DFT results

Compound; Symmetry; System; Method; Remark; Result
La2Cu2O5; Pbam; (100) surface, 8.1 Å film; HSE06; doubtful: it includes the strain energy of another functional's geometry; surface energy σ 1.44 J m-2
KNaO; Cmmm; -; HSE06; -; volume 20.8 A^3/atom
Sc₂SnN (scandium tin nitride); P6₃/mmc; neutral Sn self-interstitial, 32-atom cell, from the pure elements; LDA; doubtful: it includes the strain energy of another functional's geometry; formation energy E_f 6.01 eV
PtIn2; Fm-3m; W substituting for Pt, 1 in 8; TPSS; -; N(E) within ~0.4 eV of E_F 0.451 states/eV per atom